β-ZrF$_{4}$(-111) slab, top Zr atom (originally bonded to 6 F) carrying 4 OCH3 (the surface has 4 F fewer), surface area of 1.80 nm² per cell | r²SCAN+rVV10 (remark: a state may be metastable) | Zr Bader charge 2.74 e | combined Bader charge of the ligands -2.42 e | displacement of the Zr atom away from the surface 0.03 Å | shortest Zr–surface bond length 2.08 Å | number of bonds anchoring the zirconium atom to the surface that remain 2
β-ZrF$_{4}$(100) with one added ZrF$_{4}$ unit, added Zr atom (originally bonded to 6 F) carrying 4 OH (the surface has 4 F fewer), surface area of 1.54 nm² per cell | r²SCAN+rVV10 | Zr Bader charge 2.80 e | combined Bader charge of the ligands -2.58 e | displacement of the Zr atom away from the surface -0.44 Å | shortest Zr–surface bond length 2.11 Å | number of bonds anchoring the zirconium atom to the surface that remain 1
fluorinated m-ZrO$_{2}$(-111) with 18.0 F/nm², top Zr atom (originally bonded to 6 F; already out on the surface, 6.4 Å from its lattice site) carrying 3 acac (the surface has 3 F fewer), reconstructed surface, 1.33 nm² cell | r²SCAN+rVV10 (remark: crowded by its periodic images; the surface has many rebuilt forms, and lower ones may exist; the surface is metastable, as it has a lower form) | Zr Bader charge 2.79 e | combined Bader charge of the ligands -1.75 e | displacement of the Zr atom away from the surface -0.05 Å | shortest Zr–surface bond length 2.12 Å | number of bonds anchoring the zirconium atom to the surface that remain 2